{"compound": "AlSi₆", "space_group": "Cmmm", "method": "r²SCAN", "net magnetization [μ_B/atom]": 0.00}
{"compound": "LiTlBr4", "space_group": "P21/c", "method": "r2SCAN+rVV10", "cell volume per atom [Å³ per atom]": 29.5}
{"compound": "ZrTiVMn₃", "space_group": "P6₃mc", "method": "LDA", "net magnetization [μ_B/atom]": 0.00}
{"compound": "Mn2BeAs2", "space_group": "P42/nmc", "system": "(102) surface", "method": "r²SCAN", "ionization potential [eV]": 3.57}
{"compound": "Cr₄CoAl₂B₄", "space_group": "Immm", "method": "r²SCAN", "cell volume per atom [Å³ per atom]": 9.3}
{"compound": "CsCuS", "space_group": "Cmcm", "method": "r2SCAN+rVV10", "net magnetization [μ_B/atom]": 0.00}
{"compound": "cubic AgNbO₃", "method": "r²SCAN", "modulus of elasticity in shear [GPa]": 92, "Young's modulus (Y) [GPa]": 242}
{"compound": "Sc₄Pt₅Si₃", "space_group": "Pm", "method": "r²SCAN", "net magnetization [μ_B/atom]": 0.00}
{"compound": "ThFeC", "space_group": "P4₂/mmc", "system": "double counting: fixed, bands: r2scan, kelvin: 600", "method": "r2SCAN+DMFT at 600 K with a fixed double counting, paramagnetic", "paramagnetic DMFT band gap [eV]": 0.0, "largest PM-state long-lived site magnetic moment along one axis calculated with DMFT [μB]": 0.69, "largest DMFT instantaneous on-site magnetic moment (z component) [μB]": 1.84}
{"compound": "CoNi₈Si₂", "space_group": "Immm", "system": "double counting: fixed, bands: pbesol, kelvin: 600", "method": "PBEsol+DMFT at 600 K with a fixed double counting, paramagnetic", "paramagnetic DMFT band gap [eV]": 0.0, "largest PM-state long-lived site magnetic moment along one axis calculated with DMFT [μB]": 1.41, "largest DMFT instantaneous on-site magnetic moment (z component) [μB]": 1.79}
{"compound": "Ga₂SiO₅", "space_group": "Cc", "system": "nonmagnetic calculation", "method": "r²SCAN", "enthalpy of formation [eV/atom]": -2.38}
{"compound": "FeInIrS₅", "space_group": "C2/m", "method": "r2SCAN+rVV10", "site magnetic moment (max.) [μB]": 3.37, "magnetic polarization J [T]": 0.00, "absolute spin polarisation at the Fermi level [%]": 0.00, "energy of the lowest non-ferromagnetic order relative to the ferromagnetic state [meV per magnetic atom]": -279}
{"compound": "Lu3O4", "space_group": "P-1", "method": "r2SCAN+rVV10", "computed Eg [eV]": 0.33}
{"compound": "Co8(AsPO7)(P2O7)3", "space_group": "P1", "method": "r2SCAN+U", "average discharge voltage to a 1.5 V cutoff vs. Li metal [V]": 2.81, "Li storage capacity down to 1.5 V [mAh/g]": 465, "volume change on Li uptake down to 1.5 V [%]": 32, "share of the capacity that could be charge-compensated by complete reduction of cobalt [%]": 76}
{"compound": "SbSe₂", "space_group": "C2/m", "method": "r2SCAN+rVV10", "enthalpy of formation [eV/atom]": -0.23}
{"compound": "LaMgAlTe₄", "space_group": "I4̄", "method": "r2SCAN+rVV10", "net magnetization [μ_B/atom]": 0.00}
{"compound": "GeTaN₃", "space_group": "P6₁", "method": "r²SCAN", "cell volume per atom [Å³ per atom]": 14.8}
{"compound": "AlTiS₃", "space_group": "C2/m", "method": "r2SCAN+rVV10", "cell volume per atom [Å³ per atom]": 18.1}
{"compound": "HoOBr", "space_group": "P4/nmm", "system": "orbitals: Br Ho O", "method": "r2SCAN+rVV10", "relative Br-s weight at the valence band edge of the isolated layer [%]": 0.00, "monolayer VBM Br(p) fraction [%]": 55, "relative Ho-s weight at the valence band edge of the isolated layer [%]": 0.00, "Ho d-orbital contribution to the VBM of an isolated layer [%]": 0.00, "relative O-s weight at the valence band edge of the isolated layer [%]": 0.00, "monolayer VBM O(p) fraction [%]": 44}
{"compound": "MgMn3CoNi3", "space_group": "R-3m", "method": "r²SCAN", "bulk modulus B [GPa]": 153}
{"compound": "YGe₃N₃", "space_group": "P1", "method": "r²SCAN", "enthalpy of formation [eV/atom]": -0.56}
{"compound": "B₂As", "space_group": "C2/m", "method": "r2SCAN+rVV10", "crystal density [g/cm3]": 4.20, "decomposition energy ΔEd (compound minus competing phases) [meV/atom]": 15, "atomisation energy per atom [eV/atom]": 5.37}
{"compound": "Nb8Fe15Ru", "space_group": "R-3m", "method": "r²SCAN", "bulk modulus B [GPa]": 180}
{"compound": "LiNiPd2", "space_group": "P4/mmm", "method": "GGA-PBEsol", "crystal density [g/cm3]": 9.23, "decomposition energy ΔEd (compound minus competing phases) [meV/atom]": 57, "electronic DOS g(EF) [per eV per atom]": 1.11}